Simulation summary

compound, space group, system, functional, remark, E_f [eV]
Pt7Cu2, P-31m, "neutral missing platinum atom (v_{Pt}) (next to 6 Cu and 6 Pt), 27-atom cell, Pt-rich", PET-MAD-S 1.6 (machine-learned potential), -, 0.95
Sc2Ru4GaAl, P4/mmm, "neutral gallium-on-aluminum antisite (Ga_{Al}), 32-atom cell, from the pure elements", PET-OMat-S (machine-learned potential), -, 0.56
Cd4SnS3Te2, Cm, "neutral missing cadmium atom (v_{Cd}) (site 2 of 4), 30-atom cell, from the pure elements", hybrid DFT (HSE06), doubtful: it includes the strain energy of another functional's geometry, 0.99
Sn3Si5, P-4m2, "neutral missing silicon atom (v_{Si}) (next to 2 Si and 2 Sn), 32-atom cell, Sn-rich", DFT (r2SCAN), doubtful: it includes the strain energy of another functional's geometry, 2.67
BePbZn6S8, Cm, "neutral beryllium-on-zinc antisite (Be_{Zn}) (site 3 of 6), 32-atom cell, from the pure elements", r²SCAN+rVV10, -, -0.21
In3GaP2Sb2, Pm, "neutral missing phosphorus atom (v_{P}) (next to 2 Ga and 2 In), 32-atom cell, from the pure elements", hybrid DFT (HSE06), doubtful: it includes the strain energy of another functional's geometry, 1.70
Mg3Pt4Zn, I4/mmm, "neutral magnesium-on-zinc antisite (Mg_{Zn}), 32-atom cell, from the pure elements", MACE-MPA-0 (machine-learned potential), -, -0.49
Zr3HfO8, Pmm2, "neutral Hf interstitial, 24-atom cell, from the pure elements", r²SCAN+rVV10, doubtful: it includes the strain energy of another functional's geometry, 3.50
Ti4BTe2, I4/m, "neutral missing tellurium atom (v_{Te}), 28-atom cell, from the pure elements", DFT-PBEsol, -, 3.50
Rb2PtAs2, C2/c, "neutral interstitial platinum (Pt_{i}), 30-atom cell, from the pure elements", DFT-PBEsol, -, 0.98
MgZrPd2, P4/mmm, "neutral palladium-on-magnesium antisite (Pd_{Mg}), 32-atom cell, from the pure elements", DFT (r2SCAN), -, 0.28
Mg4La2PtAg, Amm2, "neutral missing lanthanum atom (v_{La}) (next to 3 Ag and 10 Mg), 32-atom cell, from the pure elements", hybrid DFT (HSE06), doubtful: it includes the strain energy of another functional's geometry, 2.01
HfZrTi4N6, P3m1, "neutral missing nitrogen atom (v_{N}) (site 2 of 6), 48-atom cell, from the pure elements", DFT (r2SCAN), doubtful, 3.27
LaAgCuGe2, I-4m2, "neutral interstitial lanthanum (La_{i}), 25-atom cell, from the pure elements", DFT (LDA), doubtful: it includes the strain energy of another functional's geometry, 3.00
GeBi2Se4, R-3m, "neutral selenium-on-bismuth antisite (Se_{Bi}), under +0.8% of biaxial strain in the (0001) plane (on the ordered crystal's own axes), 28-atom cell, from the pure elements", optB88-vdW, doubtful: it includes the strain energy of another functional's geometry, -0.34
Sb6S2Se4Te3, P1, "neutral antimony-on-selenium antisite (Sb_{Se}) (site 1 of 4), 30-atom cell, from the pure elements", r²SCAN+rVV10, doubtful: it includes the strain energy of another functional's geometry, 0.80